Simulation summary

Q: What does r²SCAN+rVV10 give for the band of the C-N stretch of N bonded to C and Mo (mixed with the Mo-N stretch of N bonded to C and Mo; the higher in wavenumber of 2 such; one mode per cell) at the reacting site after the step O-H* + Mo(NtBu)2(NMe2)2 → O-Mo(NtBu)2(NMe2)* + HNMe2 on Q³ α-cristobalite SiO2(101) surface (4.9 SiOH nm⁻²) (1.6 nm² supercell) (remark: the product may have lower forms)?
A: The mean bond length ⟨r⟩ of the stretching bonds is 1.444 Å, the k∥ (Cartesian, interatomic, along the bond) is 15.0 eV/Å² and the relative weight of the specified vibration in the band is 48 %.